ordered AgTe0.5Se0.5 (space group Cm, #8) | r2SCAN+rVV10 | average partial charge on silver by Bader partitioning: 0.22 e | average partial charge on tellurium by Bader partitioning: 0.02 e | average partial charge on selenium by Bader partitioning: -0.46 e
Ba12As5N2 (space group C2/m, #12) | r2SCAN+rVV10 | average partial charge on barium by Bader partitioning: 1.14 e | average partial charge on arsenic by Bader partitioning: -1.95 e | average partial charge on nitrogen by Bader partitioning: -1.86 e
CsLiPuBr6 (space group P-31c) | r2SCAN+U | average partial charge on cesium by Bader partitioning: 0.89 e | average partial charge on lithium by Bader partitioning: 0.92 e | average partial charge on plutonium by Bader partitioning: 2.12 e | average partial charge on bromine by Bader partitioning: -0.66 e
rock salt InP | r²SCAN | average partial charge on indium by Bader partitioning: 1.00 e | average partial charge on phosphorus by Bader partitioning: -1.00 e
MoSe4Br (space group P-1, #2) | r2SCAN+rVV10 | average partial charge on molybdenum by Bader partitioning: 1.20 e | average partial charge on selenium by Bader partitioning: -0.18 e | average partial charge on bromine by Bader partitioning: -0.48 e
K2MgU2Se6 (space group C2/m, #12) | r2SCAN+rVV10 | average partial charge on potassium by Bader partitioning: 0.81 e | average partial charge on magnesium by Bader partitioning: 1.69 e | average partial charge on uranium by Bader partitioning: 1.97 e | average partial charge on selenium by Bader partitioning: -1.21 e
Ti4Ta4Nb3 (space group C2/m, #12) | r²SCAN | average partial charge on titanium by Bader partitioning: 0.92 e | average partial charge on tantalum by Bader partitioning: -0.60 e | average partial charge on niobium by Bader partitioning: -0.42 e
NaHg5 (space group Cmmm, #65) | r²SCAN | average partial charge on sodium by Bader partitioning: 0.84 e | average partial charge on mercury by Bader partitioning: -0.17 e
Ca2Au6Sn (space group P-3m1, #164) | r²SCAN | average partial charge on calcium by Bader partitioning: 1.49 e | average partial charge on gold by Bader partitioning: -0.61 e | average partial charge on tin by Bader partitioning: 0.66 e
Y3Ir5B2 (space group P4/mbm, #127) | r²SCAN | average partial charge on yttrium by Bader partitioning: 1.72 e | average partial charge on iridium by Bader partitioning: -1.06 e | average partial charge on boron by Bader partitioning: 0.08 e
C11H11Cl4N3OPd (space group P-1) | r2SCAN+rVV10 | average partial charge on palladium by Bader partitioning: 0.66 e | average partial charge on carbon by Bader partitioning: 0.37 e | average partial charge on oxygen by Bader partitioning: -1.19 e | average partial charge on nitrogen by Bader partitioning: -1.35 e | average partial charge on hydrogen by Bader partitioning: 0.25 e | average partial charge on chlorine by Bader partitioning: -0.56 e
C40H24CuN6O6 (space group P-1, #2) | r2SCAN+rVV10 | average partial charge on nitrogen by Bader partitioning: -0.60 e | average partial charge on hydrogen by Bader partitioning: 0.11 e | average partial charge on copper by Bader partitioning: 1.15 e | average partial charge on carbon by Bader partitioning: 0.08 e | average partial charge on oxygen by Bader partitioning: -0.59 e
Rb2MgZnCl6 (space group R-3m, #166) | r2SCAN+rVV10 | average partial charge on rubidium by Bader partitioning: 0.88 e | average partial charge on magnesium by Bader partitioning: 1.74 e | average partial charge on zinc by Bader partitioning: 1.24 e | average partial charge on chlorine by Bader partitioning: -0.79 e
S (space group P3121, #152) | r2SCAN+rVV10 | average partial charge on sulfur by Bader partitioning: 0.00 e
Li3Pd (space group Fm-3m, #225) | r²SCAN | average partial charge on lithium by Bader partitioning: 0.84 e | average partial charge on palladium by Bader partitioning: -2.52 e
La6Co2Sb (space group Immm, #71) | r²SCAN | average partial charge on lanthanum by Bader partitioning: 0.79 e | average partial charge on cobalt by Bader partitioning: -1.49 e | average partial charge on antimony by Bader partitioning: -1.76 e